Task: estimate the binary-encounter-Bethe (BEB) theory on G0W0 levels//ωB97X-D3(BJ) result for gaseous Zn(SH)2 (name: bis(sulfanyl)zinc) (remark: not checked against measurements).
Answer: k<sub>iz</sub> (Maxwellian, T<sub>e</sub> = 2 eV) 4.2e-16 m³/s, k<sub>iz</sub> (Maxwellian, T<sub>e</sub> = 3 eV) 3.2e-15 m³/s, k<sub>iz</sub> (Maxwellian, T<sub>e</sub> = 5 eV) 1.9e-14 m³/s and k<sub>iz</sub> (Maxwellian, T<sub>e</sub> = 10 eV) 8.9e-14 m³/s

Task: estimate the transition-state theory on RPBE//r2SCAN+rVV10 result for the reaction O-H* + O-Ta(NMe2)4* → (O)2Ta(NMe2)3* + HNMe2 (later ligand exchange; following O-H* + Ta(NMe2)5 → O-Ta(NMe2)4* + HNMe2; the grafted Ta is bonded to one O of the surface) on hydroxylated hexagonal La<sub>2</sub>O<sub>3</sub>(0001) surface with 10.0 OH/nm² (1.20 nm² supercell) (remark: r2SCAN+rVV10 missed its lab check on barriers).
Answer: log k (base 10, s⁻¹), 100 °C 5.2, log k (base 10, s⁻¹), 200 °C 6.8, log k (base 10, s⁻¹), 300 °C 7.8 and log k (base 10, s⁻¹), 400 °C 8.5

Q: What does HSE06 on r2SCAN geometries give for a Ga atom (with a share of the trapped electrons; neighbours O at 1.87, 1.87 and 1.94 Å; nearest metal Zn at 2.53 Å; 1.7 Å from the defect) at an O vacancy holding one H (charge -1; as H on metal; the missing O was bonded to 1 Ga and 3 Zn; nearest metals Zn at 1.5 Å, Ga at 1.7 Å, Zn at 2.0 Å, Zn at 2.3 Å and Ga at 3.5 Å) in amorphous In-Ga-Zn-O (In:Ga:Zn = 1:3:6) (remark: such values missed their lab check; a learned potential made the glass; metals trap two of the electrons, and in HSE06 such forms are almost never as stable as charge +1)?
A: The quadrupole interaction constant C_Q of the ⁷¹Ga nucleus is 15.7 MHz and the EFG asymmetry parameter η is 0.39.

Q: What does r2SCAN+rVV10 give for a lone V ad-atom on Rh(110) (remark: this method missed its lab check on barriers; the adatom is metastable, as it's lower once it enters or rearranges the surface; functionals disagree on its spin; the slab's magnetism may be an artefact)?
A: The lowest hopping diffusion barrier is 0.110 eV, the adatom migration barrier for hopping in the second most favourable direction is 1.219 eV and the E<sub>a</sub> (exchange mechanism, adatom with surface atom) is 0.190 eV.

Task: estimate the HSE06 on r2SCAN geometries result for an In atom (with a share of the trapped electrons; neighbours O at 2.12, 2.16, 2.24 and 2.26 Å; nearest metal In at 2.92 Å; 2.81 Å from the defect) at interstitial H (charge -1; as a hydroxyl; nearest metals Zn at 2.5 Å, Zn at 2.6 Å, Zn at 2.6 Å, In at 2.7 Å and In at 2.8 Å) in In-Zn-O in the amorphous phase (In:Zn at. ratio 2:1) (remark: such values missed their lab check, which had only other elements; a learned potential made the glass; it may ionize in a larger cell; metals trap two of the electrons, and in HSE06 such forms are almost never as stable as charge +1; the sign means little, as η is near 1).
Answer: ¹¹⁵In nuclear quadrupole coupling constant (C_Q) -237 MHz and EFG asymmetry parameter η 0.87

Task: estimate the ωB97M-V/SMD//B3LYP-D4 result for the aqueous etching reaction in which HF acts with HCl to split the Si–N bond of Si(NHSiH<sub>3</sub>)F<sub>2</sub>-NHSiH<sub>3</sub> (a model cluster for Si3N4) (extra explicit H2O: 3, etchant: 1 mol/L, preassociated, mechanism: associative) (remark: this method missed its lab check; ωB97M-V's Si-N barriers are far below those from measured etch rates).
Answer: effective activation Gibbs energy at 25 °C (maximum rise above the lowest preceding minimum, reactants included) 57.1 kJ mol⁻¹ and log10 of the Eyring rate constant per bond (s⁻¹) at 25 °C and 1 M preassociated etchant 2.8

Q: What does HSE06 give for F incorporated on the O sublattice paired with a vacancy on the O sublattice (F<sub>O</sub>–V<sub>O</sub>) in HfO<sub>2</sub> (Pca2<sub>1</sub>) (charge 0, spin 1/2, on the O site with 3 Hf at a mean 2.10 Å and the O site with 4 Hf at a mean 2.18 Å, about C1 symmetry, nucleus: O with 3 Hf at 2.03 to 2.12 Å, 4.37 Å from the atom with the most spin) (remark: the electron may be partly the host's own)?
A: The local p-channel spin population (PAW-sphere projection) is 0.007 electrons.

Task: estimate the rev-vdW-DF2 result for the band of the C-C stretch of CH bonded to two C (mixed with the bend of CH bonded to two C; the 3rd highest in wavenumber of 4 such; one mode per cell) at the reacting site after the step O-H* + SiPh(OMe)3 → O-SiPh(OMe)2* + MeOH on α-cristobalite SiO<sub>2</sub>(101) slab bearing 4.9 single silanols (≡Si-OH) per square nanometer of surface (1.6 nm² surface cell) (remark: such values missed their lab check in r2SCAN+rVV10; the product may have lower forms).
Answer: harmonic frequency ω 1294 cm^-1

Task: estimate the optB88-vdW//rev-vdW-DF2 result for the reaction Al(CH3CH(CH2)CH3)(acac)* → Al(CH3CH(CH2)CH3)* + acac* on Al/Cu-terminated θ-CuAl2(101) (acac: acetylacetonate) (remark: this method puts whole depositions too far uphill).
Answer: reaction energy relative to isolated adsorbed species, without coadsorbate interactions 0.93 eV

Task: estimate the LAK on r2SCAN geometries result for an O atom (bonded to 1 In and 2 Zn; to 2 In and 2 Zn without the defect; 2.84 Å from the defect) at an O vacancy with one H 3.9 Å away (charge +1; as H on metal; the missing O was bonded to 1 In and 3 Zn; the metals nearest to the vacant site are Zn at 2.0 Å, Zn at 2.1 Å, Zn at 2.4 Å, In at 2.5 Å and In at 3.0 Å) in amorphous In-Ga-Zn-O (In:Ga:Zn = 3:1:1) (remark: such values missed their lab check; a learned potential made the glass; the sign means little, as η is near 1).
Answer: nuclear quadrupole coupling constant C_Q of ¹⁷O -2.62 MHz

Q: What does optB88-vdW//rev-vdW-DF2 give for MoH2Cp2 adsorbed on Mo(321) precovered with 1.8 (Cp) per nm² (supercell area of 1.67 nm²) (remark: the same calculation in rev-vdW-DF2 missed its lab check on clean surfaces; an adsorbate's ring lies on the surface, and has nearly left its metal; an adsorbed state may be short-lived; it may split as it lands)?
A: The adsorption energy (negative values indicate binding) is -3.11 eV and the ΔE<sub>ads</sub> relative to the clean surface (positive = weaker adsorption) is 1.21 eV.

Task: estimate the ωB97X-D3(BJ) result for AlH(CH<sub>3</sub>)<sub>2</sub> + CH<sub>3</sub>SH → AlH(CH<sub>3</sub>S)(CH<sub>3</sub>) + CH<sub>4</sub> (gas-phase protonolysis).
Answer: d(Al–S) of the new bond in the first product 2.17 angstrom, Al-S Mayer BO (bond formed, product 1) 1.23, first product's Hirshfeld charge on aluminum 0.48 e, r(H–C) for the bond formed in the second product 1.10 angstrom and Mayer bond order of the second product's new hydrogen–carbon bond 1.00